Simulation summary

ordered InAs0.5P0.25Sb0.25 (P-42m) was studied in LAK, where its ΔE_mix vs. P-43m In4P3Sb and P-43m In4As3Sb equals 2.188 meV atom⁻¹.